[hybrid DFT (HSE06)] Au6NiMg in #123, neutral antisite magnesium on the gold sublattice (site 1 of 2), cell size N_atoms = 32: density of states within about 0.4 eV of the Fermi level = 0.296 states/eV per atom
[hybrid DFT (HSE06)] Sc5As4Se in #87: density of states within about 0.4 eV of the Fermi level = 0.202 states/eV per atom
[BLYP] Pd7Sc3 in #2: density of states within about 0.4 eV of the Fermi level = 0.337 states/eV per atom
[r²SCAN+rVV10] Zn5AuPd4 in #123, neutral antisite zinc on the gold sublattice, cell size N_atoms = 40: density of states within about 0.4 eV of the Fermi level = 0.251 states/eV per atom
[DFT (PBEsol)] In2Y6C in #225, silicon at the carbon position, 1/4 substitution: density of states within about 0.4 eV of the Fermi level = 0.689 states/eV per atom
[hybrid DFT (HSE06)] Ni5Pt6Mo in #65, neutral antisite platinum on the nickel sublattice (site 3 of 3), cell size N_atoms = 36: density of states within about 0.4 eV of the Fermi level = 0.406 states/eV per atom, spin polarisation near the Fermi level = -13.39 %, net spin moment of the cell = 16.62 μB, largest spin moment on one atom = 1.401 μB
[DFT (PBEsol)] ZrHf3N4 in #187, sulfur at the nitrogen position (next to 6 Hf), 1/16 substitution: density of states within about 0.4 eV of the Fermi level = 0.258 states/eV per atom
[hybrid DFT (HSE06)] VCrPd6 in P4/mmm, neutral C interstitial, 32-atom cell: density of states within about 0.4 eV of the Fermi level = 0.526 states/eV per atom, spin polarisation near the Fermi level = 21.91 %, net spin moment of the cell = 20.83 μB, largest spin moment on one atom = 3.564 μB